| Compound | Symmetry | Method | Density [g/cm³] | Energy above competing phases [meV/atom] | Cohesive energy [eV/atom] | States at Fermi level [per eV per atom] |
|---|---|---|---|---|---|---|
| CrNiRh | Cmcm | r²SCAN | 9.23 | 195 | 4.43 | 1.28 |